Computed values

- Al5P2Sb3 in I-4m2, Vac_Al× (site 2 of 3), 50-atom cell, μi = μi(pure element): HSE06 (remark: doubtful: it includes the strain energy of another functional's geometry) energy of formation 2.8 eV
- La5Ru3Al2 in I2_13, Vac_Al×, 40-atom cell, μi = μi(pure element): r2SCAN+D3(BJ) energy of formation 1.8 eV
- CaAg4P2 in Cmmm, Ca_i×, 35-atom cell, μi = μi(pure element): HSE06 (remark: doubtful: it includes the strain energy of another functional's geometry) energy of formation 3.4 eV
- Hf3Zr2N5 in Cm, Vac_N× (site 3 of 5), 30-atom cell, μi = μi(pure element): r2SCAN energy of formation 3.7 eV
- KIBr2 in R-3m, Vac_K×, 28-atom cell, μi = μi(pure element): PET-OMat-S (machine-learned potential) energy of formation 3.7 eV
- Sr2YRh4Sb3 in P-4m2, Sb_i×, 30-atom cell, μi = μi(pure element): PBEsol energy of formation 1.0 eV
- Ba4GeP in P4/mmm, neutral Ba vacancy, 24-atom cell, from the pure elements: MACE-MPA-0 (machine-learned potential) energy of formation 0.8 eV
- GdTlS2 in R-3m, Tl_i×, 28-atom cell, μi = μi(pure element): HSE06 (remark: doubtful: it includes the strain energy of another functional's geometry) energy of formation 3.3 eV
- Ta2VO6 in P-31m, Va_O×, 27-atom cell, μi = μi(pure element): r2SCAN+rVV10 (remark: doubtful: it includes the strain energy of another functional's geometry) energy of formation 6.6 eV
- VPd9Zn2 in P4/mmm, Va_Zn×, 48-atom cell, μi = μi(pure element): r2SCAN energy of formation 2.6 eV
- ScNbB3 in Cmcm, Vac_B× (site 1 of 3), 50-atom cell, μi = μi(pure element): PBEsol energy of formation 3.3 eV
- In7GaAs7Sb in Cm, In_As× (site 5 of 5), 32-atom cell, μi = μi(pure element): HSE06 (remark: doubtful: it includes the strain energy of another functional's geometry) energy of formation 2.5 eV